Calculated properties

compound & symmetry & functional & result \\
\hline
TiMo & #65 & r²SCAN & ω_p 6.95 eV; √⟨v_F²⟩ 5.20 ×10⁵ m/s; ρ_0 × λ 5.70 ×10⁻¹⁶ Ω m²; smallest principal plasma frequency 6.78 eV; max. plasma freq. 7.10 eV; electrical resistivity times electron mean free path (ρ·λ) for transport along the best axis 5.42 ×10⁻¹⁶ Ω m² \\
ordered La3SbTe1.5Se0.5 & #12 & r2SCAN+rVV10 & ω_p 2.96 eV; √⟨v_F²⟩ 4.93 ×10⁵ m/s; ρ_0 × λ 29.0 ×10⁻¹⁶ Ω m²; smallest principal plasma frequency 2.79 eV; max. plasma freq. 3.19 eV; electrical resistivity times electron mean free path (ρ·λ) for transport along the best axis 25.4 ×10⁻¹⁶ Ω m² \\
Mg16TaAl12 & #217 & r²SCAN & ω_p 3.23 eV; √⟨v_F²⟩ 3.96 ×10⁵ m/s; ρ_0 × λ 21.5 ×10⁻¹⁶ Ω m² \\
LaFe2Co2B & #35 & r²SCAN & ω_p 1.48 eV; √⟨v_F²⟩ 1.49 ×10⁵ m/s; ρ_0 × λ 40.9 ×10⁻¹⁶ Ω m²; smallest principal plasma frequency 1.03 eV; max. plasma freq. 1.75 eV; electrical resistivity times electron mean free path (ρ·λ) for transport along the best axis 31.9 ×10⁻¹⁶ Ω m² \\